Calculated properties

Formula; Symmetry; Method; ΔEf [eV atom⁻¹]
Li6AuSn; R-3m; r2SCAN+rVV10; -0.39
ZrTi2Ge; I-4; r²SCAN; -0.49
Pd8Pt7NbF48 (palladium platinum niobium fluoride); R-3; r2SCAN0; -1.81
Y2Ag3 intermetallic; I4/mmm; r²SCAN; -0.30
TlSc3N2 (thallium scandium nitride); P63/mmc; r2SCAN+rVV10; -1.65
Ag2CdSnSeS3; Pc; r2SCAN+rVV10; -0.42
Sc3Sb2Se; C2/m; r²SCAN; -1.35
LuCo3NiB (lutetium cobalt nickel boride); Cmmm; r2SCAN+rVV10; -0.31
Li2Mn(CO3)2; Fdd2; HSE06; -1.83
Hf2Ti3Si4 (hafnium titanium silicide); P21/c; r²SCAN; -0.91
Ba8Ta7TcO16N8; P4mm; r²SCAN; -2.50
Ac2Ir intermetallic; Pnma; r²SCAN; -0.66
BaTi2O5 (barium titanium oxide); C2; HSE06; -3.24
Bi2TeO6; Cmce; r2SCAN+rVV10; -1.34
AgScSeS; R3m; r2SCAN+rVV10; -1.35
Ce2Ni4AlSi3; P-4m2; r²SCAN; -0.78